First-principles data

Within ωB97M-V without VV10//ωB97X-D3(BJ), gaseous GeH3(NEtMe) (name: (ethylmethylamino)germane) (remark: not checked against measurements) is found to have a static isotropic electronic polarizability α$_{iso}$ of 12.0 Å3. Within ωB97M-V without VV10//ωB97X-D3(BJ), gaseous Rh(SiH3) (name: (silyl)rhodium) (remark: not checked against measurements) is found to have a static isotropic electronic polarizability α$_{iso}$ of 10.7 Å3.